1. HfO2(-111) (monoclinic, clean surface), surface O atom (bonded to 2 Hf, and to Si of the adsorbate; level with the adsorbate-free surface's top heavy atom) beside intact adsorbed Si2H6, θ = 0.76 nm⁻²: r2SCAN+rVV10 (remark: at best metastable, as a reacted form is lower) minimum bond distance r_min(O–Hf) 2.07 Å, longest O–Hf bond length 2.19 Å, substrate–adsorbate bond distance d(O–Si) 1.72 Å